Meep, on r2SCAN gives tetragonal TaNb2O3 [P4/mmm] a contrast of the mask's dense lines of 97.3 % and a mask's difference in best focus between two pitches of 6.5 nm.

Meep, on r2SCAN predicts that WRu3 [P-6m2] has a contrast of the mask's dense lines of 90.9 % and a mask's difference in best focus between two pitches of 13.9 nm.

Meep, on r2SCAN+rVV10 predicts that tetragonal MgHg2In6P5S4 [I-4m2] has a contrast of the mask's dense lines of 94.8 % and a mask's difference in best focus between two pitches of 7.1 nm.

Meep, on r2SCAN gives trigonal ScWMoB6 [P3m1] a contrast of the mask's dense lines of 96.9 % and a mask's difference in best focus between two pitches of 5.6 nm.